Calculated properties

DFT-PBEsol run on CuAl5 in Cmmm, orthorhombic finished: softest optical mode frequency at q = 0 (negative if unstable) = 92.95 1/cm
DFT-PBE run on ZrWN2O2 in Pc, monoclinic finished: softest optical mode frequency at q = 0 (negative if unstable) = 115.5 1/cm, mean electronic dielectric constant ε_∞ = 10.15
DFT-PBE run on RuPtGeSi in P21, monoclinic finished: softest optical mode frequency at q = 0 (negative if unstable) = 62.44 1/cm
DFT-PBEsol run on YSc2InN4 in I-4m2, tetragonal finished: softest optical mode frequency at q = 0 (negative if unstable) = 140.4 1/cm